Computed values

RPBE//rev-vdW-DF2 predicts that HCHO adsorbed on Ru(0001) precovered with 1.9 (MeCp) per nm² (1.59 nm² cell) (remark: the same calculation in rev-vdW-DF2 missed its lab check on clean surfaces; the clean surface's cell may differ in width) has a change in adsorption energy from the clean surface (positive if weaker) of 0.07 eV.
B3LYP-D4/C-PCM gives the second intermediate in the aqueous cleavage of the Si-O bond of Si(OH)F2-OSi(OH)3 (a cluster model of SiO2) by HO2⁻ (keeping its O-O bond) (3 further explicit waters, etchant at 1 mol/L, associative path; at this point: adduct) a Si-O distance (bond to the leaving group) of 1.732 Å.
DFT-r2SCAN predicts that vacancy-mediated migration of Zr in ScAl intermetallic (#221) (substituting for Sc, as a complex with a vacant Sc site) has a Bader charge of Zr (at the transition state) of 0.80 e, a magnetic moment of Zr (at the transition state) of 0 μB, a relaxation volume (at the transition state) of -1.2 Å³ and a shortest Zr-Al distance (at the transition state) of 2.72 Å.
DFT-r2SCAN gives LiNbO3 (R3c) (LiNbO3-type structure, in compression along [0001], other stresses relaxed) (remark: past the first instability in r2SCAN) a true compressive stress (at 16% compressive strain) of 34.2 GPa.